[r2SCAN] low-density a-InGaZnO₄ (ρ = 5.53 g/cm³), O atom (bonded to 1 Ga and 3 Zn; 3.79 Å from the defect) at an O vacancy (charge +2; the missing O was bonded to 1 In, 1 Ga and 1 Zn; nearest metals Zn at 2.4 Å, In at 2.5 Å, Ga at 2.7 Å, Zn at 3.0 Å and In at 3.2 Å) (remark: not checked against measurements; a learned potential made the glass; without the cell's charged background, about 0.2 eV higher per unit of positive charge; with the core hole its sign may differ): initial-state O 1s core-level binding energy shift relative to the O average in the defect-free film = 0.87 eV, defect-induced initial-state shift in the O 1s binding energy of the same atom = 0.36 eV